Simulation summary

| compound | space group | system | theory | calculated direct band gap [eV] |
|---|---|---|---|---|
| trigonal WMoAs2Br2 | P3m1 | biaxially strained by -1% in the (0001) plane | evGW0@PBEsol | 1.324 |
| C3H12AlN | R3m | - | RS-DDH | 8.781 |